adsorbate-free Pd(111), surface Pd atom (bonded to 9 Pd, and to Si of the adsorbate; 0.1 Å above the adsorbate-free surface's top heavy atom; one of 3 alike) beside reacted SiCl4 (split into Cl3Si (on Pd) and Cl (on Pd)), coverage 0.95 per nm²
functional: r2SCAN ΔSCF on r2SCAN+rVV10 geometries
remark: its lab check passed, but had no case like this; other products may be lower
core-level Pd 3d5/2 binding energy (from the Fermi level, calibrated to one measured line): 335.36 eV
core-level Pd 3d5/2 binding-energy shift (relative to the substrate's own line): 0.28 eV
initial-state part of the Pd 3d5/2 shift (relative to the substrate's own line): -0.17 eV
final-state (screening) part of the Pd 3d5/2 shift (relative to the substrate's own line): 0.45 eV